DFT results

According to PET-OMat-S+D3(BJ) (machine-learned potential), InAsAlN3 (#4) has an average volume per atom of 13.0 Å³ per atom.